Ir(111) with one fcc-bound O atom per four top-layer Ir atoms (2×2 periodicity), Ti atom (in Br3Ti; bonded to 3 Br, and to 2 O of the surface) of reacted TiBr4 (split into Br3Ti (on Ir and O) and Br (on Ir)), coverage 0.98 × 10¹⁴ cm⁻² by PBEsol ΔSCF on r2SCAN+rVV10 geometries (remark: its lab check passed, but had no case like this; its calibration, in a metal, may not carry over; other products may be lower; less sure for a transition metal in a compound) => Ti 2p3/2 binding energy (referenced to the Fermi level, calibrated to one measured line) 455.17 eV
fluorinated wurtzite ZnO (10$\bar{1}$0) surface with an F coverage of 11.9 nm⁻², ligand transfer F* + HfCl4 → Cl* + HfFCl3, which hands Cl to a top Zn atom (originally bonded to 4 F and 1 O), cell area 1.34 nm² by rev-vdW-DF2//r2SCAN+rVV10 (remark: r2SCAN+rVV10 missed its lab check on barriers; a higher saddle may lie on the way; a more strongly bound state lies off this path; the saddle may be that of another motion; the surface is metastable, as it has a lower form) => max_(i<j) (E$_j$ − E$_i$) along the reaction path, including desorption 0.89 eV
AlN(0001), with three F for every four top Al atoms, surface Al atom (bonded to 3 N and F; 1.8 Å below the adsorbate-free surface's top heavy atom) beside intact adsorbed BCl3, coverage 1.00 per nm² by PBEsol ΔSCF on r2SCAN+rVV10 geometries (remark: its lab check passed, but had no case like this; the slab has an unscreened polarization field; the slab's own field lowers the top's lines by roughly 0.55 eV against the substrate's; its calibration, in a metal, may not carry over; a bond of the surface opens) => Al 2p3/2 binding energy (referenced to the vacuum level of the adsorbate-free surface, calibrated to one measured line) 80.74 eV
amorphous In-Ga-Zn oxide (In:Ga:Zn = 3:1:1), O atom (neighbours Ga at 1.86 Å (which has 4 O), In at 2.03 Å (4 O), Zn at 2.07 Å (4 O); 2.88 Å from the defect) at an O vacancy (charge +2; the missing O was bonded to 4 In; nearest metals In at 2.2 Å, In at 2.5 Å, In at 2.6 Å, In at 2.7 Å and In at 3.1 Å), 1 eV broadening, energy scale calibrated to ZnO's measured peak by LAK with a full core hole on r2SCAN geometries (remark: not checked against measurements; a learned potential made the glass) => O K-edge absorption cross section at the 1st of 4 peaks 0.27 Mb, maximum cross-section σ$_{max}$ of O K-edge absorption peak 2 of 4 1.04 Mb, O K-edge XAS peak height (absolute cross section, 3rd of 4 peaks) 0.55 Mb, σ$_{abs}$ at the 4th of 4 O K-edge maxima 0.48 Mb
amorphous In-Zn oxide (In:Zn = 1:2), In atom (bonded to 5 O; to 6 O without the defect; 2.48 Å from the defect) at an O vacancy holding one H (charge -1; as H on metal; the missing O was bonded to 2 In and 2 Zn; nearest metals Zn at 1.9 Å, In at 2.1 Å, Zn at 2.4 Å, In at 2.5 Å and Zn at 2.9 Å) by r2SCAN meta-GGA (remark: not checked against measurements; a learned potential made the glass; it may ionize in a larger cell; metals trap two of the electrons, and in HSE06 such forms are almost never as stable as charge +1; includes a lasting rearrangement of the glass; without the cell's charged background, about 0.2 eV higher per unit of positive charge; with the core hole its sign may differ) => In 1s BE shift (initial state only) vs. mean In BE of the defect-free film 0.34 eV, In 1s binding energy shift without final-state effects, relative to the same atom in the absence of the defect 0.36 eV
H-free amorphous silicon oxycarbide with 9 at.% C (Si$_{42}$C$_{10}$O$_{64}$ model), reaction Si-O + CH3OH → Si-OCH3 + H-O of one molecule with one Si-O bond, at one 1.68 Å bond picked for a low product, with the attacked Si bonded to 3 O and 1 C, and the leaving O to 2 Si at an angle of 125° to the bond, before the molecule comes by r2SCAN+rVV10 (remark: the glass is a bond-switching model) => q$_{Bader}$(attacked Si) 3.14 e, QTAIM charge of the leaving O atom -1.61 e
hexagonal La2O3 (space group P-3m1), interstitial H, charge -1, D3d symmetry, local vibrational mode: the 2nd highest of 3 by r2SCAN meta-GGA => harmonic frequency 744 cm^-1, ω$_{harm}$ (70-site cell, 1 k-point) 740 cm^-1, harmonic wavenumber with deuterium substituted for the hydrogen atom of the defect 595 cm^-1
sodium adatom on gold (100) by transition-state theory on r2SCAN+rVV10 (remark: this method missed its lab check on barriers; the prefactor is assumed, and may be tenfold off) => adatom-surface atom exchange rate per path at 25 °C 0.65 s⁻¹, adatom-surface atom exchange rate per path at 100 °C 220 s⁻¹, adatom-surface atom exchange rate per path at 250 °C 170000 s⁻¹, adatom-surface atom exchange rate per path at 400 °C 6.9e+06 s⁻¹
a shorted capacitor of polar (Pca21) Hf0.5Zr0.5O2 (001) between Mo(110) electrodes, 8 cation planes thick, ordered alloy, bcc Mo strained to fit the film, abrupt single-domain model, polarization counted from cubic fluorite, with Sr in place of all the outermost cations and 1 O removed for each outermost cation at its top interface, polarized toward the top interface by LDA on r2SCAN+rVV10 geometries (remark: the same calculation in HSE06 missed its lab check; the film became distorted at an interface) => electron injection barrier at the electrode from which the polarization points away 1.60 eV, electron Schottky barrier height with polarization pointing toward the interface 2.21 eV, hole Schottky barrier height with polarization pointing away from the interface 2.42 eV, p-type Schottky barrier with polarisation pointing towards the interface 1.81 eV
the gas-phase ligand exchange SiH2I2 + TiCl4 → SiHClI2 + TiHCl3 by PBE0-D3(BJ)//ωB97X-D3(BJ) (remark: not checked against measurements) => enthalpy of reaction at 298 K 86.1 kJ mol⁻¹
niobium(III) nitride (space group P$\bar{6}$m2, #187), Cd diffusion by exchange with a vacancy, occupying the Nb lattice site, associated with a missing Nb atom by PBEsol on r2SCAN geometries (remark: the same calculation in r2SCAN missed its lab check) => activation energy of diffusion at a fixed vacancy concentration 2.50 eV
HF-mediated Si–N bond cleavage in the SiF$_3$-N(SiH$_3$)$_2$ cluster model of SiN_x in water, no further explicit waters, etchant at 1 mol/L, associative path by DLPNO-CCSD(T)/CBS//B3LYP-D4 plus ωB97M-V/SMD solvation (remark: this method missed its lab check; ωB97M-V's Si-N barriers are far below those from measured etch rates) => activation free energy at 25 °C (largest rise from the reactants or any earlier minimum) 107.8 kJ mol⁻¹, per-bond log10 TST rate (rate in s⁻¹) for 1 M etchant at T = 25 °C -6.1